DFT results

[Tersoff (force field)] Ge5Si9 [Imm2], +2.25% shear, axes [100] and [001]: strain energy Es = 2.265 meV/atom, shear stress τ = 1.539 GPa
[optB88-vdW] cooperite (PtS), biaxially strained by +2% in the (001) plane, cell otherwise fixed: strain energy Es = 11.51 meV/atom, average in-plane stress (tensile positive) = 4.512 GPa
[MACE-MPA-0 (machine-learned potential)] Ta2IrCo5 [Amm2], -1.2% isotropic strain within the (010) plane: strain energy Es = 4.643 meV/atom, average in-plane stress (tensile positive) = -4.858 GPa
[SevenNet-0 (machine-learned potential)] cubic RbZnF3, +2.25% shear, axes [110] and [001]: strain energy Es = 0.766 meV/atom, shear stress τ = 0.742 GPa
[PBE+D3(BJ)] MoSSe [P-6m2], +0.75% isotropic strain within the (0001) plane: strain energy Es = 1.400 meV/atom, average in-plane stress (tensile positive) = 1.831 GPa
[CHGNet 0.3.0 (machine-learned potential)] BaSrCa2Ti4O12 [I4/mmm], +1% isotropic strain within the (001) plane: strain energy Es = 2.407 meV/atom, average in-plane stress (tensile positive) = 3.011 GPa
[PET-MAD-S 1.6 (machine-learned potential)] klockmannite CuSe [P63/mmc], biaxially strained by +3% in the (0001) plane, cell otherwise fixed: strain energy Es = 20.77 meV/atom, average in-plane stress (tensile positive) = 5.142 GPa
[EAM (force field)] TiNi15Al4 [P4/mmm], biaxially strained by +1.5% in the (110) plane, cell otherwise fixed: strain energy Es = 4.288 meV/atom, average in-plane stress (tensile positive) = 3.543 GPa
[LDA] Sr2BiTaO6 [Amm2], +3% shear, axes [001] and [100]: strain energy Es = 0.476 meV/atom, shear stress τ = 0.287 GPa
[non-SCC DFTB (tight binding)] SiO2 [Pna21], +3% uniaxial strain along [001], other dimensions held: strain energy Es = 2.840 meV/atom, σ_uniaxial (tensile > 0) = 2.211 GPa
[PBE] Ti2TaNb3N6 [Cm], +2.4% isotropic strain within the (100) plane: strain energy Es = 23.31 meV/atom, average in-plane stress (tensile positive) = 13.07 GPa
[MACE-MPA-0+D3(BJ) (machine-learned potential)] MnBi2Se2Te2 [R3m], +2% isotropic strain within the (0001) plane: strain energy Es = 4.668 meV/atom, average in-plane stress (tensile positive) = 1.320 GPa
[EAM (force field)] TaAg3 [Pm-3m], +3% [111] uniaxial strain: strain energy Es = 7.057 meV/atom, σ_uniaxial (tensile > 0) = 4.248 GPa
[PET-MAD-S 1.6 (machine-learned potential)] LaZnSn [Ima2], -1.6% [010] uniaxial strain: strain energy Es = 1.718 meV/atom, σ_uniaxial (tensile > 0) = -1.310 GPa
[PBEsol] Al3InN4 [I4/mmm], +1.2% uniaxial strain along [001]: strain energy Es = 1.272 meV/atom, σ_uniaxial (tensile > 0) = 3.613 GPa
[PET-MAD-S 1.6 (machine-learned potential)] Ni3Cu3Sn2 [Pm], +1% [100] uniaxial strain: strain energy Es = 0.385 meV/atom, σ_uniaxial (tensile > 0) = 0.905 GPa